Calculated properties

Ba3Fe(BO3)3 (R-3) by r2SCAN+U => E_hull 0.0 meV/atom, crystal density 5.02 g/cm^3
rock salt YSe by r²SCAN => elastic constant C11 206 GPa, elastic constant C12 23.8 GPa, elastic constant C44 16.2 GPa
Pd8SbAs2 (C2/m) by r²SCAN => palladium 4d occupation number per atom 9.3, occupied Pd 4d band centre relative to EF -3.04 eV, antimony 5s occupation number per atom 1.6, occupied Sb 5s band centre relative to EF -10.29 eV, antimony 5p occupation number per atom 3.3, occupied Sb 5p band centre relative to EF -4.30 eV
C13H8Br3NO (P-1) by r2SCAN+rVV10 => formation energy from the elements 0.0 eV/atom